Simulation summary

Formula, Symmetry, Case, Method, Remark, Formation energy from the elements [eV per atom]
tetragonal Yb4Bi2O, "I4/mmm, No. 139", -, SevenNet-l3i5 (machine-learned potential), -, -1.57
hexagonal AgHgGa2O4, "P-6m2, No. 187", -, rSCAN, doubtful: it includes the strain energy of another functional's geometry, -1.39
orthorhombic ZrSe, "Cmcm, No. 63", -, r2SCAN-L, doubtful: it includes the strain energy of another functional's geometry, -1.35
Ti4ZnGaN2, P-6m2, 1 + 1 superlattice, SOGGA, -, -1.27
monoclinic LaTaO4, "P2/c, No. 13", -, SCAN, doubtful: it includes the strain energy of another functional's geometry, -3.58
tetragonal AgScS2, "I-42d, No. 122", -, rSCAN, doubtful: it includes the strain energy of another functional's geometry, -1.32
orthorhombic ZnHg2TeSe2, "Cmc21, No. 36", -, SG4, -, -0.27
Y2Pt4PbGe, P-3m1, 1 + 1 superlattice, PET-OMat-S (machine-learned potential), -, -0.86